Computed values

GGA-PBEsol predicts that Cu3NbSe3S [R3m] has a volume of 21.4 Å³ per atom. GGA-PBEsol predicts that palmierite-type Ba3Nb2O8 (+1.8% [0001]/[1-100] shear strain) has a computed band gap of 4.53 eV. GGA-PBE predicts that ordered In0.25Sc0.25Al0.5N [P-42m] (in the unit cell of InGaAl2N4) (remark: without LO-TO splitting) has a top optical phonon of 686 cm⁻¹. HSE predicts that Pb2ZrSnO6 [Amm2] has a computed smallest direct gap of 3.655 eV. r²SCAN gives α-AlF3 [R-3c] a mean electron mass of 0.55 electron masses. WC gives HfTi2VO8 [P2] (+1.6% biaxial strain in (010), no Poisson relaxation) a computed band gap of 0.00 eV. r²SCAN gives cubic CsGeBr3 [Pm-3m] a mean electron mass of 0.12 electron masses. GGA-PBEsol predicts that ordered In0.75Al0.25Sb0.5As0.5 [C2] (+0.8% (100) biaxial strain) has a volume of 29.8 Å³ per atom. PET-OMat-S (machine-learned potential) predicts that TaWTi2Si4 [Pmm2] has a volume of 15.3 Å³ per atom. r²SCAN gives LaLuO3 [C2/m] (uniaxially strained by +2% along [100], zero transverse strain) an energy relative to the unstrained cell of 2.906 meV/atom and a uniaxial stress, positive in tension of 3.632 GPa. GGA-PBEsol gives 15R-SiC (+1.5% (0001) biaxial strain) a computed band gap of 1.75 eV. Experiment gives unstrained SiC (15R, R3m) a band gap of 3.0 eV (indirect). LDA gives CsCl-type FeAl a net moment of 0.33 μB per atom. GGA-PBE gives ordered NaCaAs0.5Sb0.5 [P4mm] an energy of formation of -0.71 eV per atom. GGA-PBE predicts that YAlN2 [P4/mmm] has a lowest optical phonon at the zone centre (negative if imaginary) of -303.8 cm⁻¹. GGA-PBE predicts that Fe2CoCu [Cmmm] has a volume of 11.6 Å³ per atom. GGA-PBEsol predicts that SnGe5S6 [Pm] has a density of 4.600 g/cm³, a mean distance to the nearest neighbour of 2.549 Å, a lattice constant a of 3.883 Å, a lattice constant b of 11.47 Å, a lattice constant c of 5.469 Å and a β of the conventional cell of 91.96 °. rev-vdW-DF2 predicts that PbSnSSe [Pm] (-1% biaxial strain in the (001) plane) has a lattice constant a of 4.336 Å, a lattice constant b of 4.151 Å, a lattice constant c of 11.77 Å, a density of 6.849 g/cm³, a mean distance to the nearest neighbour of 2.735 Å and a shortest distance from Pb to its first shell of neighbours of 2.818 Å. GGA-PBEsol predicts that HfZr2NbO8 [P-4m2] (at 4 GPa) has a change in volume of -1.894 %. GGA-PBE predicts that SrCu2O3 [Cmmm] (-3% (001) biaxial strain) (remark: doubtful) has a mean in-plane stress, positive in tension of -13.01 GPa. revTPSS predicts that HfCoSi [F-43m] (-2.25% biaxial strain in the (110) plane) has a density of states within about 0.2 eV of the Fermi level of 1.259 states/eV per atom, a mean Fermi velocity of 1.835 10⁵ m/s, a spin polarisation near the Fermi level of -30.76 % and a largest spin moment on one atom of 0.481 μB. GGA-PBE gives ScInAlN3 [Imm2] (-0.5% [001] uniaxial strain) an energy relative to the unstrained cell of 0.285 meV/atom and a uniaxial stress, positive in tension of -1.655 GPa. GGA-PBE gives ordered LiTa0.5Nb0.5O3 [Pmm2] a longest distance from Nb to its first shell of neighbours of 2.000 Å. r²SCAN predicts that Cd2ZnTe3 [Imm2] (+0.75% [001] uniaxial strain) has an energy relative to the unstrained cell of 0.173 meV/atom and a uniaxial stress, positive in tension of 0.227 GPa. RPBE predicts that AgIn [P-6m2] (+0.75% [11-20] uniaxial strain) has a volume of 22.5 Å³ per atom.